Calculated properties

1. elementary step SiI4* + * → SiI3* + I* on TaSi2(10-12) with Si termination: harmonic transition-state theory on rev-vdW-DF2 (remark: this method missed its lab check on barriers; the surface itself rearranges; it probably has a faster way to split) lg(k_rev/s⁻¹) at 300 °C, site-normalised, unit coverages -2.5
2. SiF3N(CH3)2* dissociation to SiF2N(CH3)2* + F* on the NiSi(111) surface exposing both Ni and Si: harmonic transition-state theory on RPBE//rev-vdW-DF2 (remark: the saddle is mainly another motion than the bond's breaking) lg(k_rev/s⁻¹) at 300 °C, site-normalised, unit coverages -4.9, log10 of the reaction probability per gas-surface collision at 300 °C -16.6
3. decomposition of surface-bound N2 to 2 surface-bound nitrogen atoms on Mo(110) already carrying 10.7 O per nm², slab cell with a surface area of 1.12 nm²: harmonic transition-state theory on r²SCAN+rVV10//rev-vdW-DF2 (remark: the same calculation in rev-vdW-DF2 missed its lab check on clean surfaces' barriers; the layer rearranges into a higher form than its reference, and a lower one may exist; the layer has a lower arrangement that the search missed; the barrier may be far too high, as the path may not begin at the reactant's lowest pose) lg(k_rev/s⁻¹) at 300 °C, site-normalised, unit coverages -21.3
4. CHCHCHC* → CHCHCH* + C* step on the tetragonal MoSi2(112) surface with Si termination: harmonic transition-state theory on optB88-vdW//rev-vdW-DF2 (remark: the same calculation in rev-vdW-DF2 missed its lab check on barriers; the surface itself rearranges) lg(k_rev/s⁻¹) at 300 °C, site-normalised, unit coverages 5.5
5. ligand dissociation Rh(C2H4)2(acac)* → acac* + Rh(C2H4)2* on the (211) facet of Rh, acac: acetylacetonate: harmonic transition-state theory on rev-vdW-DF2 (remark: this method missed its lab check on barriers; a pose with a barely broken bond is lower) lg(k_rev/s⁻¹) at 300 °C, site-normalised, unit coverages -3.8
6. Mo(NH3)F3_ads → MoF3_ads + NH3_ads on Mo2N(001) (β phase, Mo/N surface termination): harmonic transition-state theory on optB88-vdW//rev-vdW-DF2 (remark: the same calculation in rev-vdW-DF2 missed its lab check on barriers; the program warned about an electronic state) lg(k_rev/s⁻¹) at 300 °C, site-normalised, unit coverages 4.3
7. AlH3I* + Cu* → AlH2I* + CuH* on Al-terminated θ-CuAl2(001): harmonic transition-state theory on r²SCAN+rVV10//rev-vdW-DF2 (remark: the same calculation in rev-vdW-DF2 missed its lab check on barriers) lg(k_rev/s⁻¹) at 300 °C, site-normalised, unit coverages 11.8
8. reaction Ti(CH3)Cl3* + SiH3* → Ti(CH3)Cl2* + SiH3Cl* on Si-terminated C49-TiSi2(021) (axes a < c < b): harmonic transition-state theory on r²SCAN+rVV10//rev-vdW-DF2 (remark: the same calculation in rev-vdW-DF2 missed its lab check on barriers; the surface itself rearranges; the barrier may be too low, as DFT didn't follow the whole path; DFT didn't follow the whole path) lg(k_rev/s⁻¹) at 300 °C, site-normalised, unit coverages 1.0
9. the reaction chain-C6* → CCCCC* + C* on Co/Si-terminated CoSi(100), chain-C6: a chain of bare carbon atoms: harmonic transition-state theory on rev-vdW-DF2 (remark: this method missed its lab check on barriers; the surface itself rearranges; the barrier may be far too high, as the path may not begin at the reactant's lowest pose) lg(k_rev/s⁻¹) at 300 °C, site-normalised, unit coverages 8.0
10. elementary step BCl2* → BCl* + Cl* on B-covered Ru(0001) with 23.6 preadsorbed B atoms per nm², slab cell with a surface area of 1.02 nm²: harmonic transition-state theory on RPBE//rev-vdW-DF2 (remark: the surface itself rearranges; the layer has a lower arrangement that the search missed; the barrier may be too high, as the path starts above the reactants' lowest state; the layer rearranges into a lower form than its reference; the search may have missed a lower arrangement of the layer) lg(k_rev/s⁻¹) at 300 °C, site-normalised, unit coverages -0.2
11. the reaction SiHBr* → SiH* + Br* on Si-terminated tetragonal WSi2(112): harmonic transition-state theory on RPBE//rev-vdW-DF2 lg(k_rev/s⁻¹) at 300 °C, site-normalised, unit coverages 7.8
12. the reaction NH3* + I* → NH2* + HI* on Al-terminated Al3Ta(110): harmonic transition-state theory on optB88-vdW//rev-vdW-DF2 (remark: the same calculation in rev-vdW-DF2 missed its lab check on barriers) lg(k_rev/s⁻¹) at 300 °C, site-normalised, unit coverages 9.7
13. fragmentation of Ti(CH3CH(CH2)CH3)Br3 into TiBr3 and CH3CH(CH2)CH3 (all adsorbed) on the aluminum-terminated (110) facet of Al3Ti: harmonic transition-state theory on r²SCAN+rVV10//rev-vdW-DF2 (remark: the same calculation in rev-vdW-DF2 missed its lab check on barriers; may include the slab's own magnetism; the program warned about an electronic state) lg(k_rev/s⁻¹) at 300 °C, site-normalised, unit coverages 8.0
14. *Ti(N(CH3)2)2Cl2 + *AlH2 → *Ti(N(CH3)2)2Cl + *AlH2Cl on γ-TiAl(110) (Al-terminated): harmonic transition-state theory on r²SCAN+rVV10//rev-vdW-DF2 (remark: the same calculation in rev-vdW-DF2 missed its lab check on barriers; a bond is so stretched that an adsorbate may be little more than its pieces; the slab's lower magnetic state isn't used) lg(k_rev/s⁻¹) at 300 °C, site-normalised, unit coverages 4.0
15. elementary step *Al(CH3)2 + *WOF4 → *Al(CH3)2F + *WOF3 on the W(110) surface: harmonic transition-state theory on rev-vdW-DF2 (remark: this method missed its lab check on barriers; a bond is so stretched that an adsorbate may be little more than its pieces; only an estimate, as no saddle converged) lg(k_rev/s⁻¹) at 300 °C, site-normalised, unit coverages 1.8
16. reaction Ir(MeCp)(chd)* + O* → Ir(cyclo[C(CH2)CHCHCHCH])(chd)* + OH* on Ir(211), chd: 1,3-cyclohexadiene: harmonic transition-state theory on r²SCAN+rVV10//rev-vdW-DF2 (remark: the same calculation in rev-vdW-DF2 missed its lab check on barriers; a pose with a barely broken bond is lower) lg(k_rev/s⁻¹) at 300 °C, site-normalised, unit coverages -15.5
17. Al(N(CH3)2)2(acac)* dissociation into Al(N(CH3)2)2* and acac* on Al/Sc-terminated Al3Sc(111), acac: acetylacetonate: harmonic transition-state theory on RPBE//rev-vdW-DF2 (remark: DFT didn't follow the whole path) lg(k_rev/s⁻¹) at 300 °C, site-normalised, unit coverages 0.1, log10 of the reaction probability per gas-surface collision at 300 °C -18.3
18. AlHI* dissociation to AlH* + I* on the RhAl(110) surface exposing both Al and Rh: harmonic transition-state theory on RPBE//rev-vdW-DF2 lg(k_rev/s⁻¹) at 300 °C, site-normalised, unit coverages 6.8
19. SiHCH3* → SiCH3* + H* on Ni(111): harmonic transition-state theory on rev-vdW-DF2 (remark: this method missed its lab check on barriers; a stray imaginary mode, so a lower structure may lie near; no saddle was found on the path) lg(k_rev/s⁻¹) at 300 °C, site-normalised, unit coverages 9.8
20. reaction Al(CH3CH(CH2)CH3)(EtCp)* → Al(EtCp)* + CH3CH(CH2)CH3* on Al/Co-terminated CoAl(110): harmonic transition-state theory on rev-vdW-DF2 (remark: this method missed its lab check on barriers) lg(k_rev/s⁻¹) at 300 °C, site-normalised, unit coverages 5.1
21. SiClI2* -> SiI2* + Cl* on PtSi(011) with Si termination, in the b < a < c setting: harmonic transition-state theory on r²SCAN+rVV10//rev-vdW-DF2 (remark: the same calculation in rev-vdW-DF2 missed its lab check on barriers; an earlier saddle may be higher; further bonds break past the saddle) lg(k_rev/s⁻¹) at 300 °C, site-normalised, unit coverages 10.8